DFT results

COOH(ads) on F-precovered Mo(110) with an F areal density of 10.7 × 10^14 cm⁻², periodic surface cell of 1.12 square nanometres | r2SCAN+rVV10//rev-vdW-DF2 (remark: the same calculation in rev-vdW-DF2 missed its lab check on clean surfaces; the layer rearranges into a higher form than its reference, and a lower one may exist; the layer has a lower arrangement that the search missed) | E$_{f}$ [H$_{2}$O(g)/CH$_{4}$(g)/H$_{2}$(g) reference]: 0.63 eV | change in adsorption energy relative to the clean surface (positive = weaker binding): 0.02 eV
Ru(CO)(ads) on O-precovered Ru(0001) with an O areal density of 11.8 × 10^14 cm⁻², periodic surface cell of 1.02 square nanometres | r2SCAN+rVV10//rev-vdW-DF2 (remark: the same calculation in rev-vdW-DF2 missed its lab check on clean surfaces) | ΔE$_{form}$ (ref. Ru(s), CH$_{4}$(g), H$_{2}$O(g), H$_{2}$(g)): 3.18 eV | change in adsorption energy relative to the clean surface (positive = weaker binding): 0.75 eV
substitutional Cl at the O site in amorphous InGaZnO$_{4}$, host O site with Zn/Ga/In/In neighbours originally at 1.97/2.01/2.11/2.54 Å, E$_{F}$ at CB minimum, w.r.t. ½Cl$_{2}$ and ½O$_{2}$ | HSE06 (relaxed in HSE06) (remark: a learned potential made the glass; not checked against measurements; one site in one model) | charged-state formation energy (q = +1): 1.63 eV
adsorbed NHN on Rh(211) | r2SCAN+rVV10//rev-vdW-DF2 (remark: the same calculation in rev-vdW-DF2 missed its lab check; the slab's lower magnetic state isn't used) | ΔE$_{f}$ [NH$_{3}$(g)/H$_{2}$(g) reference]: 0.92 eV